Crystal & Case & Method & Remark & Smallest bonded Si–Co distance [Å] & Longest Si–Co bond length [Å] & Bond distance R(Si–Si) [Å] & Length of the Si-F bond to the adsorbed species [Å] & Length of the Si-C bond to the adsorbed species [Å] \\
\hline
adsorbate-free (111) surface of CoSi2 with Si/Co/Si as its top three atomic layers & surface Si atom (bonded to 2 Co and Si, and to F and C of the adsorbate; 0.3 Å above the adsorbate-free surface's top heavy atom) beside reacted CF (split into C (on Si) and F (on Si)), coverage 0.91 per nm² & r2SCAN+rVV10 & other products may be lower & 2.23 & 2.43 & 2.52 & 1.60 & 1.93 \\